First-principles data

CuMg2InTe4 (I-42m), (211) surface
functional: r²SCAN+rVV10
surface energy: 0.56 J m-2

La5Si3O13 (P63/m), (0001) surface
functional: r²SCAN
surface energy: 0.75 J m-2

cubic ordered Hg₀.₂₅Cd₀.₇₅Se (P4̄3m), (100) surface plane
functional: r²SCAN+rVV10
surface energy: 0.42 J m-2

monoclinic Cu₁₁In₉ (P2/m), (100) surface plane
functional: r²SCAN
surface energy: 1.01 J m-2